Computed values

rhombohedral Al2As3GaGeSi [R3m, no. 160], (11-20) surface
functional: DFT-r2SCAN
Ead (intact NH3, r2SCAN): -1.75 eV

ScZrBi2 [P-3m1], (10-10) surface
functional: DFT-r2SCAN
Ead (intact NH3, r2SCAN): -1.21 eV